Computed values

When a Ga atom (bonded to 4 O; to 5 O without the defect; 2.59 Å from the defect) at an O vacancy (charge 0; the missing O was bonded to 3 Ga; nearest metals Ga at 1.9 Å, Ga at 2.2 Å, Ga at 2.4 Å, Ga at 2.6 Å and Ga at 3.9 Å) in amorphous ternary oxide containing indium and gallium in a mole ratio of 1 to 5 is calculated with HSE06 on r2SCAN geometries (remark: such values missed their lab check; a learned potential made the glass; the sign means little, as η is near 1), the ⁷¹Ga quadrupole coupling constant (C_Q) is 23.9 MHz.
We ran DD-PBE0 on HSE06 geometries on the Ca-Mn pair (Ca_Ga–Mn_Ga) in GaN (charge -1, spin 2, about Cs symmetry, nucleus: Ga with 4 N at 1.92 to 1.96 Å, 3.21 Å from the atom with the most spin, mean of 2 alike) and found that its ⁶⁹Ga nuclear quadrupole coupling eQV_zz/h is -4.82 MHz and its spin density integrated over the atom's Voronoi cell is 0.012 electrons.
When Bi on Hf's site in HfSiO4 in I41/amd (charge +1, atom: Bi with 8 O at 2.14 to 2.28 Å, part of the defect) is calculated with r2SCAN, the ground-state Bader charge of Bi is 2.71 e.
When a Br atom (bonded to Hf of the surface) of reacted HBr (split into Br (on Hf) and H (on O)) on fluorinated monoclinic HfO2(001), with 7.6 bridging F per nm² (coverage 0.95 per nm²) is calculated with HSE06 ΔSCF on r2SCAN+rVV10 geometries (remark: its lab check passed, but had no case like this; one of several forms of this termination; the surface is metastable, as it has a lower form; other products may be lower), the E_B(Br 3d5/2) (adsorbate-free surface E_vac = 0, calibrated to one experimental line) is 73.94 eV.